First-principles data

| Formula | Symmetry | Case | Theory | Result |
|---|---|---|---|---|
| L12-ordered CrPt3 | - | Au incorporated on the Cr sublattice (AuCr), substituted fraction x = 1/8 | PBEsol+DMFT | largest lasting moment of a d shell in the paramagnet 3.539 μB; largest instantaneous moment of a d shell 3.779 μB |
| ordered Cd0.8Hg0.2S0.8Se0.2 | Cm | - | r²SCAN+rVV10 | formation energy -0.7 eV per atom |